Simulation summary

formula; space group; method; remark; result
La3Au2Sn4; C2/m, monoclinic; r2SCAN; -; elastic constant (C46) 1.7 GPa
Ba7Ga(BO3)6; R-3, rhombohedral; r2SCAN; -; "elastic constant (C11) 96.1 GPa; elastic constant (C12) 39.9 GPa; elastic constant (C13) 57.0 GPa; elastic constant (C33) 136 GPa; elastic constant (C44) 25.4 GPa; elastic constant (C14) -2.9 GPa"
BaSrPdCu; R3m; r2SCAN+rVV10; -; "elastic constant (C11) 56.5 GPa; elastic constant (C12) 26.6 GPa; elastic constant (C13) 8.9 GPa; elastic constant (C33) 30.6 GPa; elastic constant (C44) 4.2 GPa; elastic constant (C14) 1.7 GPa"
Ba3Au2Zn4; C2/m; r2SCAN; -; "elastic constant (C11) 48.2 GPa; elastic constant (C12) 33.6 GPa; elastic constant (C13) 31.1 GPa; elastic constant (C22) 64.7 GPa; elastic constant (C23) 34.5 GPa; elastic constant (C33) 52.9 GPa"
LaMg2Ir; Cmcm, orthorhombic; r2SCAN; -; "elastic constant (C11) 90.0 GPa; elastic constant (C12) 55.4 GPa; elastic constant (C13) 60.5 GPa; elastic constant (C22) 102 GPa; elastic constant (C23) 33.9 GPa; elastic constant (C33) 83.1 GPa"
Nb2Ru3Zn; Cmmm, orthorhombic; r2SCAN; -; "elastic constant (C11) 339 GPa; elastic constant (C12) 163 GPa; elastic constant (C13) 189 GPa; elastic constant (C22) 367 GPa; elastic constant (C23) 178 GPa; elastic constant (C33) 376 GPa"
La4GeAsS2; P2/m, monoclinic; r2SCAN+rVV10; -; "elastic constant (C44) 59.4 GPa; elastic constant (C55) 58.0 GPa; elastic constant (C66) 44.9 GPa; elastic constant (C15) -22.7 GPa; elastic constant (C25) 19.6 GPa; elastic constant (C35) -0.1 GPa"
Sc3Zr2Ag3; Immm, orthorhombic; r2SCAN; -; "elastic constant (C44) 12.0 GPa; elastic constant (C55) 51.6 GPa; elastic constant (C66) 37.6 GPa"
Ti3VRh12; P4/mmm, tetragonal; r2SCAN; -; "elastic constant (C11) 396 GPa; elastic constant (C12) 191 GPa; elastic constant (C13) 189 GPa; elastic constant (C33) 397 GPa; elastic constant (C44) 188 GPa; elastic constant (C66) 189 GPa"
Sr2Mo2N5; Pmm2, orthorhombic; r2SCAN; -; "elastic constant (C44) 53.3 GPa; elastic constant (C55) 58.9 GPa; elastic constant (C66) 42.0 GPa"
Ag2Rh2TiS6; C2/m, monoclinic; r2SCAN; elastically unstable; elastic constant (C46) 7.7 GPa
TiPd4Pt; Cmmm, orthorhombic; r2SCAN; -; "elastic constant (C11) 266 GPa; elastic constant (C12) 168 GPa; elastic constant (C13) 169 GPa; elastic constant (C22) 270 GPa; elastic constant (C23) 158 GPa; elastic constant (C33) 270 GPa"
CaVF5; P2_1/c, monoclinic; r2SCAN+U; -; elastic constant (C46) 13.1 GPa
TaNbC2; R3m, rhombohedral; r2SCAN; -; "elastic constant (C11) 583 GPa; elastic constant (C12) 157 GPa; elastic constant (C13) 171 GPa; elastic constant (C33) 675 GPa; elastic constant (C44) 206 GPa; elastic constant (C14) -13.4 GPa"
C14H9LaN2O10; P-1; r2SCAN+rVV10; -; "elastic constant (C11) 26.0 GPa; elastic constant (C12) 25.8 GPa; elastic constant (C13) 27.7 GPa; elastic constant (C22) 89.4 GPa; elastic constant (C23) 37.2 GPa; elastic constant (C33) 93.8 GPa"
C5H5ON3; P-1, triclinic; r2SCAN+rVV10; -; "elastic constant (C24) -1.6 GPa; elastic constant (C25) -1.3 GPa; elastic constant (C26) -6.1 GPa; elastic constant (C34) -0.1 GPa; elastic constant (C35) -9.8 GPa; elastic constant (C36) 3.4 GPa"